First-principles data

compound & symmetry & method & result \\
\hline
barium indium niobate & P4mm & at 0 K, r2SCAN+rVV10 & largest clamped electro-optic coefficient 12.67 pm/V; max. n³r^S 118.3 pm/V; clamped (n³r/ε)_max with ε along the field 3.60 pm/V \\
NdNa3Cl6 & R3 & at 0 K, r2SCAN+rVV10 & largest clamped electro-optic coefficient 1.50 pm/V; clamped (n³r)_max 6.3 pm/V; largest clamped electro-optic figure of merit n³r/ε with ε along the field 1.00 pm/V \\
NbVO5 & P4 & at 0 K, r2SCAN+rVV10 & largest clamped electro-optic coefficient 14.67 pm/V; max. n³r^S 142.1 pm/V; clamped (n³r/ε)_max with ε along the field 14.16 pm/V \\
Ag4SbPS6 & Cm & at 0 K, r2SCAN & largest clamped electro-optic coefficient 10.55 pm/V; max. n³r^S 234.9 pm/V; clamped (n³r/ε)_max with ε along the field 12.27 pm/V \\
NaNdF$_4$ & P3 & at 0 K, r2SCAN & largest clamped electro-optic coefficient 1.24 pm/V; clamped (n³r)_max 4.3 pm/V; largest clamped electro-optic figure of merit n³r/ε with ε along the field 0.61 pm/V \\
Na$_4$Ba$_3$SrTi$_4$Ta$_4$O$_{24}$ & R3m & at 0 K, r2SCAN+rVV10 & largest clamped electro-optic coefficient 100.22 pm/V; clamped (n³r)_max 1171.4 pm/V; largest clamped electro-optic figure of merit n³r/ε with ε along the field 7.04 pm/V \\
Ba7PbBe4Ti7O26 & Cm & at 0 K, LDA & largest clamped electro-optic coefficient 37.85 pm/V; max. n³r^S 525.4 pm/V; largest clamped electro-optic figure of merit n³r/ε with ε along the field 10.87 pm/V \\
siliceous ferrierite (silicon dioxide) & Immm & at 0 K, the Pockels tensor & largest clamped electro-optic coefficient 0.00 pm/V; largest clamped electro-optic figure of merit n³r/ε with ε along the field 0.00 pm/V; clamped (n³r)_max 0.0 pm/V \\